Compound	System	Method	Remark	Result
slab model of the monoclinic ZrO2 (110) surface (P21/c, free-standing, 4 cation layers)	unpassivated	PBEsol on r²SCAN+rVV10 geometries	not checked against measurements	surface energy σ (mean of both faces) 1.31 J m-2; energy above the bulk monoclinic (P21/c) polymorph 787.3 meV per cation; abs. face-to-face vacuum-level offset 0.00 eV
a free-standing (110) film of 8 cation layers cut from monoclinic (P21/c) Hf0.5Zr0.5O2	Hf and Zr in alternate planes, with 1 × (O replaced by NH) on each face per 38 Å² cell	one-shot HSE06 on r²SCAN+rVV10 orbitals and geometries	not checked against measurements	surface energy σ (mean of both faces, relative to the crystal and free NH3 and H2O at 0 K) 1.91 J m-2; energy measured from bulk monoclinic (P21/c) and reservoirs of free NH3 and H2O at 0 K 570.4 meV per cation; bulk energy difference ΔE, parent phase minus monoclinic (P21/c) phase 0.1 meV per cation; reaction energy ΔE per replacement of O with NH on the pristine film, consuming NH3 and releasing H2O (negative if favourable) 1.122 eV
isolated slab with 8 metal-atom layers built from bulk ferroelectric Pca21 HfO2 in the (101) orientation	polar axis ∥ c, biaxial strain ε = +1.5%, 1 × (OH⁻ on the +P face, H⁺ on the −P face) added per 37 Å² surface cell	one-shot HSE06 on r²SCAN+rVV10 orbitals and geometries	not checked against measurements	surface energy σ (mean of both faces, relative to the equally strained crystal and free H2O at 0 K) 1.24 J m-2; energy relative to the bulk monoclinic (P21/c) phase without strain and free H2O at 0 K 451.0 meV per cation; energy of the equally strained parent crystal relative to the unstrained bulk monoclinic (P21/c) phase 87.4 meV per cation; formation energy per pair of surface charges from the clean film and H2O (negative when energetically favoured) -2.806 eV